First-principles data

LAK on r2SCAN geometries run on AlN (P63mc) at a doping level of 3.0×10²¹ cm⁻³ (6.25% substitution of N by Se), neutral dopants on a regular lattice, r2SCAN cell of the dopant-free crystal, SOC off (remark: not checked against measurements; the structure may be peculiar to so small a cell) finished: theoretical centre of gravity of the lowest majority-spin impurity band in the gap above the valence-band edge = 0.14 eV, theoretical bottom of the lowest majority-spin impurity band in the gap, above the valence band edge = -0.27 eV, theoretical maximum energy of the lowest majority-spin defect band in the gap above the valence band edge = 0.50 eV, fractional occupation of the lowest-energy majority-spin impurity band in the gap = 100 %, share on Se of the lowest majority-spin impurity band in the gap = 34 %, projection onto Se's neighbours of the lowest-lying spin-majority in-gap impurity band = 11 %